Calculated properties

formula & system & theory & remark & segregation energy from the sixth atomic layer to an adatom's place (negative if favourable) [eV] & segregation energy from the sixth atomic layer to the top atomic layer (a site that bears an adatom) (negative if favourable) [eV] & segregation energy from the sixth atomic layer to the top atomic layer (a threefold site) (negative if favourable) [eV] & segregation energy from the sixth atomic layer to the second atomic layer (negative if favourable) [eV] & segregation energy from the sixth atomic layer to the third atomic layer (negative if favourable) [eV] \\
\hline
clean Si(111)-2×2 with adatoms & neutral Ge atom on Si's site, 1.54 nm² cell & r2SCAN+rVV10 & this method missed its lab check & -0.31 & -0.12 & -0.31 & -0.03 & -0.03 \\